Within r²SCAN, LaNi2ZnAl4 in Immm is found to have a γ (most stable face and termination) of 1.22 J/m^2 and a work function of the most stable termination of the lowest-energy surface of 2.21 eV.

In the lab, GdScO3 (Pnma) shows a density of 6.638 g/cm³ (perovskite, from unit-cell volume). GdScO3 in Pnma was studied in r2SCAN+rVV10, where its D_calc equals 6.70 g cm⁻³, its signed distance to the hull of all other phases (positive above) equals -20 meV/atom and its cohesive energy E_c equals 7.27 eV per atom.